Calculated properties

Task: estimate the DFT-PBEsol result for YIn2AlN4 in Pmm2 (remark: doubtful).
Answer: ε(0) 12

Q: What does DFT-PBEsol give for Nb₄AsP₃ in C2?
A: The mean atomic volume is 16 Å³ per atom.